Computed values

B3Ce2Co7 (space group No. 191) / DFT (r2SCAN) / density 8.61 g/cm3
Ir3La2NiSb4 (space group No. 115) / DFT (r2SCAN) / density 10.7 g/cm3
Cu2O3Sn (space group No. 44) / DFT (r2SCAN) / density 6.27 g/cm3
Fe3O12RuSr4 (space group No. 123) / r2SCAN+U / density 5.73 g/cm3
Ho2CuGe6 (space group Amm2) / DFT (r2SCAN) / density 8.00 g/cm3
Co12Mn5Y2 (space group No. 166) / DFT (r2SCAN) / density 7.52 g/cm3
Cu3PdSb4Sr2 (space group No. 115) / DFT (r2SCAN) / density 7.02 g/cm3
AgGa8 (space group No. 139) / DFT (r2SCAN) (remark: elastically unstable) / density 6.97 g/cm3
Sr2PtZn4Ge3 (space group P-4m2) / DFT (r2SCAN) / density 7.09 g/cm3
orcelite (As2Ni5) / DFT (r2SCAN) / density 9.01 g/cm3
full-Heusler Pd2SbY / DFT (r2SCAN) (remark: elastically unstable) / density 9.05 g/cm3
Ba2TiTaO6 (space group Immm) / r2SCAN+U / density 7.34 g/cm3
Ba2InS5Te (space group No. 36) / r2SCAN+rVV10 / density 4.60 g/cm3
LiSbO2 (space group P21/c) / r2SCAN+rVV10 / density 4.51 g/cm3
As3S6Y (space group No. 11) / r2SCAN+rVV10 / density 3.76 g/cm3
Ca5O12V3 (space group No. 62) / r2SCAN+U / density 3.22 g/cm3
La2RhPt4Sn3 (space group P-4m2) / DFT (r2SCAN) / density 11.7 g/cm3
Ba2YbTaO6 (space group Fm-3m) / DFT (r2SCAN) / density 8.12 g/cm3
CuMoTi4 (space group No. 123) / DFT (r2SCAN) / density 6.18 g/cm3
strontium pyrovanadate (space group No. 36) / DFT (r2SCAN) / density 4.65 g/cm3
ordered In0.5Ga0.5Cl2 (space group No. 62) / r2SCAN+rVV10 / density 3.18 g/cm3
CrCoSi2 (space group P21) / DFT (r2SCAN) / density 6.14 g/cm3
F6LaTi (space group No. 71) / r2SCAN+U / density 3.11 g/cm3
O3VZn (space group No. 15) / r2SCAN+U / density 5.06 g/cm3